DFT results

r2SCAN predicts that Li4Ba2As3P (No. 38) has an average electron effective mass of 0.41 m0.
HSE06 predicts that a film with its surfaces parallel to the (010) planes of Ba3IrO6 (~12 Å thick, indexed on the ordered crystal's axes, outermost O replaced by S) (remark: doubtful) has a conduction band minimum below the vacuum level of 4.32 eV.